HfO2 (Pca2_1), H_i–La_Hf complex, charge -1, spin 1/2, about C1 symmetry, nucleus: Hf with 7 O at 2.02 to 2.26 Å, 4.28 Å from the atom with the most spin | DFT-HSE06 (remark: this charge is never the stable one; the electron may be partly the host's own; the isotropic part lacks core polarization) | ¹⁷⁷Hf principal hyperfine coupling constant (smallest in magnitude): 17.3 MHz | ¹⁷⁷Hf A-tensor eigenvalue of intermediate magnitude: 17.6 MHz | principal component of A(¹⁷⁷Hf) with the largest absolute value: 20.9 MHz